Computed values

compound & symmetry & system & method & remark & result & lab value \\
\hline
Zn3In2F8 & No. 12 & - & r2SCAN+U, scaled to measurement & - & r2SCAN+U-derived photon energy of Mn(II) emission 2.00 eV & - \\
zincblende AlN & - & (1 1 0) surface plane & the study of adsorption in HSE06+D4 (starting from r2SCAN's structures) & - & H adsorption energy (HSE06+D4) 0.35 eV & - \\
LaZr15O32 & P1 & - & PBE0 & the magnetic order is undecided & maximum local moment m_max 0.75 μ_B; net magnetization 0.02 T & - \\
corundum-type In2O3 & R-3c & - & DFT-HSE06 & - & calculated minimum direct energy gap 2.78 eV; calculated E_g (with SOC) 2.78 eV; crystal density 7.27 g/cc; formation energy with respect to competing phases 26 meV per atom & optical gap 3.7 eV (corundum (α)), density 7.31 g/cm³ (rhombohedral, calculated from the unit cell); In2O3 (cubic, Ia-3): band gap 2.8 eV \\
Al2SiTe & I-42d & - & HSE06+D3 & - & calculated E_gap 1.5 eV & - \\
P & No. 12 & (2 2 1) surface plane & r2SCAN+rVV10 & - & E_surf 0.1 J/m^2 & - \\
CeNiCuGe2 & No. 129 & - & DFT-r2SCAN & the magnetic order is undecided & magnetic moment per atom 0.0 μB/atom & - \\
BaLu7Nb8C16 & No. 2 & without spin polarization & DFT-r2SCAN & - & crystal density 9.17 g/cc; atomization energy per atom 6.88 eV atom⁻¹; total DOS at the Fermi energy 0.177 per eV per atom & - \\
Hf2GaGe & P21/m & - & DFT-r2SCAN & - & formation enthalpy -0.7 eV atom⁻¹ & - \\
Pt6Si5 & No. 11 & (1 0 3) surface plane & RPBE & - & work function φ 4.7 eV & - \\
NbO(AsO4) & P4/n & - & r2SCAN+rVV10 & - & atomic volume 12 Å^3/atom & - \\
La2NiPt & No. 38 & (0 0 1) surface plane & RPBE & - & H adsorption energy (RPBE) -0.56 eV; S adsorption energy (RPBE) -2.868 eV; difference in energy of adsorption (H minus S) at the GGA-RPBE level 2.31 eV & - \\
NaTlBaO3 & No. 9 & (0 1 0) surface plane & DFT-r2SCAN & - & E_surf 1.0 J/m^2 & - \\
Fe3Sb2O4Br4 & Cmce & - & r2SCAN+U+rVV10 & - & crystal density 4.68 g/cc; formation energy with respect to competing phases -2 meV per atom & - \\
LiCaNi2As2 & No. 164 & - & DFT-r2SCAN & - & elongation of the equilibrium morphology 1; flatness of the equilibrium crystal shape 1.14; Wulff area fraction of the main facet family 50 %; Wulff-shape surface energy Σγ_hkl A_hkl/ΣA_hkl 0.882 J/m^2; formation energy at a particle size of 5 nm -0.644 eV atom⁻¹; sphericity of the equilibrium crystal shape 0.91 & - \\
Mg3HgSe4 & No. 215 & - & r2SCAN+rVV10, for its lowest face & - & surface energy γ 0.55 J/m^2 & - \\